First-principles data

Task: estimate the ωB97M(2) with measured sublimation enthalpies result for tungsten deposition via W(CO)6(g) + 6 CH3OH(g) → W(s) + 12 HCHO(g) (remark: the same calculation in ωB97M-V missed its lab check).
Answer: reaction enthalpy at 298 K 9.33 eV

Task: estimate the ωB97M(2) with measured sublimation enthalpies and rev-vdW-DF2's formation energy of the solid result for the reaction 5 MoH2Cp2(g) + 3 SiHCl3(g) + 3 H2(g) → Mo5Si3(s) + 10 CpH(g) + 9 HCl(g) (remark: the same calculation in ωB97M-V missed its lab check).
Answer: reaction enthalpy at 298 K 4.93 eV

Q: What does ωB97M-V with measured sublimation enthalpies and rev-vdW-DF2's formation energy of the solid give for the reaction Ni(iPr-amd)2(g) + Al(C2H5)3(g) → NiAl(s) + HiPr-amd(g) + CH3CHCH2(g) + CH3CCH(g) + CH3CN(g) + 3 C2H4(g) + 3 H2(g) + 1/2 N2(g) (HiPr-amd: N,N'-diisopropylacetamidine, iPr-amd: N,N'-diisopropylacetamidinate) (remark: this method missed its lab check)?
A: The reaction enthalpy at 298 K is 3.98 eV.

Q: What does ωB97M(2) with measured sublimation enthalpies and rev-vdW-DF2's formation energy of the solid give for the reaction Cu(P(CH3)3)(acac)(g) + [AlI3]2(g) + 2 H2(g) → CuAl(s) + Al(acac)I2(g) + P(CH3)3(g) + 4 HI(g) (acac: acetylacetonate) (remark: the same calculation in ωB97M-V missed its lab check)?
A: The reaction enthalpy at 298 K is 2.27 eV.